{"formula": "α-cristobalite SiO2(101) surface with 4.9 single silanol groups per nm²", "case": "band of the Si-O stretch of OH bonded to Si (mixed with the bend of OH bonded to Si; motion of the slab's own bonds; the higher in wavenumber of 2 such; 2 modes per cell) at the reacting site after the step O-H* + Hf(MeCp)2Me(OMe) → O-Hf(MeCp)2Me* + MeOH, lateral cell size 1.6 nm²", "xc": "GGA-PBEsol", "remark": "not checked against measurements; the product may have lower forms", "surface-normal component of the infrared intensity per cell [km/mol]": 1.6}